{"compound": "amorphous TiO2 with 4.1 OH per 100 Å² of surface", "system": "bis(ethylcyclopentadienyl)ruthenium adsorbed on a full inhibitor layer of 3-hexyne (bound by hexyne + H* → C6H11*; 2.7 per nm²), supercell area of 1.46 nm²", "method": "transition-state theory on optB88-vdW//r2SCAN+rVV10", "remark": "not checked against measurements; one patch of a glass that a learned potential made; with estimated vibrations", "Arrhenius activation energy of molecular desorption (250 °C) [eV]": 0.80, "log10 of the rate constant of molecular desorption in s⁻¹ (150 °C)": 8.7, "log10 of the rate constant of molecular desorption in s⁻¹ (250 °C)": 10.5, "log10 of the rate constant of molecular desorption in s⁻¹ (350 °C)": 11.8}
{"compound": "gas-phase reaction BMe2(OEt) → BHMe2 + MeCHO", "method": "ωB97M-V//PBE0-D3(BJ)", "remark": "not checked against measurements", "activation enthalpy at 298 K (one step) [kJ/mol]": 220.5, "Gibbs energy of activation at 298 K and 1 bar (one step) [kJ/mol]": 220, "Gibbs energy of activation at 500 K and 1 bar (one step) [kJ/mol]": 219, "Gibbs energy of activation at 700 K and 1 bar (one step) [kJ/mol]": 218}
{"compound": "sublimation 1/2 Al2(C6H9F3NO)2(Me)4(s) → AlC8F3H15NO(g) (C6H9F3NO has SMILES CC(C)(C)N=C([O-])C(F)(F)F)", "system": "crystalline molecular solid, P21/c, 2 formula units per primitive unit cell, crystallographic disorder removed in the model", "method": "rev-vdW-DF2", "remark": "this method missed its lab check on differences between like compounds; this functional's sublimation energies depend on the pseudopotentials", "static sublimation energy (no vibrations) [kJ/mol]": 96.1, "sublimation enthalpy at 298 K (estimated as the static energy minus 2RT) [kJ/mol]": 91.1}
{"compound": "initially bare monoclinic ZrO2(-111), after replacing 6.8 O per nm² by 2 Br each", "system": "1.33 nm² cell", "method": "RPBE//r2SCAN+rVV10", "remark": "a rebuilt layer, which a real surface needn't reach", "shift of the vacuum level from the unmodified surface (against the potential deep in the slab) [eV]": 1.37}
{"compound": "pristine Co(0001)", "system": "surface Co atom (bonded to H and 9 Co; level with the adsorbate-free surface's top heavy atom; one of 6 alike) beside reacted AsH3 (split into As (on Co) and 3 × H (on Co)), surface concentration Γ = 1.19 nm⁻²", "method": "RPBE ΔSCF on r2SCAN+rVV10 geometries", "remark": "its lab check passed, but had no case like this; other products may be lower; about the mean of a spin-split line", "core-level Co 2p3/2 binding-energy shift (relative to the substrate's own line) [eV]": -0.14}
{"compound": "V + Hf system (two neutral atoms in free space)", "system": "lowest state found, repulsive part of V(R), classical collision of moving Hf with stationary V, lab-frame projectile energy", "method": "scalar-relativistic r2SCAN", "remark": "not checked against measurements", "nuclear stopping cross section (at 450 eV) [eV Å²]": 606, "nuclear stopping cross section (at 1351 eV) [eV Å²]": 1190, "nuclear stopping cross section (at 4504 eV) [eV Å²]": 2280, "nuclear stopping cross section (at 13511 eV) [eV Å²]": 3700}
{"compound": "clean GaAs(001)-β2(2×4)", "system": "reaction 2 As (top layer) → As2(g) + a dimer vacancy (desorption of a group V dimer) at the two atoms of one dimer (bare As and bare As), the dimer is a top one, 2.55 nm² cell", "method": "r2SCAN+rVV10", "remark": "for the first to leave a perfect terrace", "zero-point correction to the reaction energy (to the separated products) [eV]": -0.04}
{"compound": "amorphous InGaZnO4", "system": "Ga atom (bonded to 4 O; 3.73 Å from the defect) at an O vacancy holding two H (charge +2; as one H on metal and a hydroxyl; the missing O was bonded to 1 In and 2 Ga; nearest metals Ga at 1.9 Å, Ga at 2.1 Å, In at 2.3 Å, Zn at 2.9 Å and Zn at 3.1 Å)", "method": "LAK on r2SCAN geometries", "remark": "such values missed their lab check; a learned potential made the glass; includes a lasting rearrangement of the glass; the sign means little, as η is near 1", "quadrupole coupling C_Q of ⁷¹Ga [MHz]": -6.7}
{"compound": "Si-I", "system": "H–Pt complex (H_{i}–Pt_{Si}), charge 0, spin 1/2, about Cs symmetry, nucleus: H with 1 Pt at 1.62 Å, part of the defect, 1.62 Å from the atom with the most spin", "method": "DD-PBE0 on HSE06 geometries", "isotropic ¹H hyperfine coupling a [MHz]": -8.64, "axial ¹H hyperfine coupling b (A∥ = a + 2b) [MHz]": -1.83, "net spin on the atom (in its Voronoi cell) [electrons]": 0.014}
{"compound": "monoclinic HfO2", "space_group": "#14", "system": "Hg substitutional on Hf (Hg_{Hf}), spin magnetic moments of 1 and 0 μB in charge states -3 and -4, respectively, metastable in charge state -3", "method": "DD-r2SCAN", "remark": "one charge is never the lowest (negative U); it has rearranged away from the named sites", "mass-weighted displacement ΔQ between the charge states (-3/-4) [amu^½ Å]": 6.59, "largest displacement of an atom between the charge states (-3/-4) [Å]": 0.41}
{"compound": "elementary step Ti(CH3C(CH2)CH3)(CH3)Cl2* → Ti(CH3)Cl2* + CH3C(CH2)CH3* over γ-TiAl(110) with Al termination", "method": "rev-vdW-DF2", "remark": "this method missed its lab check; no saddle, as the path falls straight to the products", "energy of the proposed path's top above the adsorbed reactant [eV]": 0.19}
{"compound": "bare Ru(0001)", "system": "reaction Si(nPr)Cl3 → SiC3H7Cl* + Cl* + Cl* (in which further bonds part too; Si(nPr)Cl3 = trichloro(propyl)silane), 1.01 nm² cell", "method": "r2SCAN+rVV10", "Bader charge of the reacting Ru atom at the transition state [e]": -0.05, "Bader charge of the reacting Si atom at the transition state [e]": 2.71, "Bader charge of the reacting Cl atom at the transition state [e]": -0.73}
{"compound": "methylated amorphous SiO2 with 2.8 × 10¹⁴ Si-CH3/cm² and 1.4 × 10¹⁴ OH/cm² (SiOCH model)", "system": "RuO4 adsorbed on a full inhibitor layer of butylphosphonic acid (bound by BuPO3H2 + OH* → PC4H10O3* + H2O; 0.7 per nm²), supercell area of 1.45 nm²", "method": "transition-state theory on r2SCAN+rVV10", "remark": "not checked against measurements; one patch of a glass that a learned potential made; the slab may have a lower form; with estimated vibrations", "Arrhenius activation energy of molecular desorption (250 °C) [eV]": 0.31, "log10 of the prefactor of molecular desorption in s⁻¹ (250 °C)": 15.4, "log10 of the rate constant of molecular desorption in s⁻¹ (150 °C)": 11.6, "log10 of the rate constant of molecular desorption in s⁻¹ (250 °C)": 12.4, "log10 of the rate constant of molecular desorption in s⁻¹ (350 °C)": 12.8}
{"compound": "Cl-terminated Si0.5Ge0.5(100)-(2×1) (one Cl per dimer atom)", "system": "reaction Cl* + SiH4 → H* + SiH3Cl, lateral cell area 1.22 nm², under 10 Pa of gas", "method": "transition-state theory on r2SCAN+rVV10", "remark": "this method missed its lab check on sticking probabilities; one random arrangement of the alloy", "Arrhenius activation energy of the reaction from the adsorbed state (250 °C) [eV]": 1.30, "log10 of the prefactor of the reaction from the adsorbed state in s⁻¹ (250 °C)": 10.6, "log10 of the rate constant of the reaction from the adsorbed state in s⁻¹ (250 °C)": -2.0, "log10 of the reverse rate constant in s⁻¹ (250 °C)": -0.6, "log10 of the reaction probability per collision (250 °C)": -14.8}
{"compound": "polar orthorhombic (Pca21) Hf0.5Zr0.5O2 with Ga on 12.5% of the cation sites and compensating vacancies on 3.12% of the O sites", "system": "stress-free, one quasi-random Hf14Zr14Ga4O62 cell, uniform polarization reversal with oxygen crossing the cation planes, through Pbcm", "method": "DFT (PBEsol)", "remark": "the same calculation in r2SCAN+rVV10 missed its lab check; includes an atom's hop to another site; real films switch at far lower fields", "intrinsic coercive field from the path's steepest slope (forward) [MV/cm]": 16.1, "intrinsic coercive field from the path's steepest slope (backward) [MV/cm]": 13.8}
{"compound": "zinc blende Al0.67Sc0.33N with Lu on 4.17% of the cation sites", "system": "stress-free, one quasi-random Al30Sc16Lu2N48 cell", "method": "r2SCAN+rVV10", "volume per cation site [Å³]": 23.72}